First-principles data

With r²SCAN, we obtain for NbWMn2 (space group P4/mmm) (P4/mmm order with 33% unlike pairs) a density of 11.73 g/cm³ and a mean distance to the nearest neighbour of 2.596 Å.

Calculations on Ti2InSi (space group P4/mmm, #123) with r²SCAN yield a density of 5.953 g/cm³, a mean distance to the nearest neighbour of 2.729 Å, a lattice constant a of 2.884 Å, a lattice constant c of 8.003 Å and a mean distance from the Si site to its 12 nearest neighbours of 2.746 Å.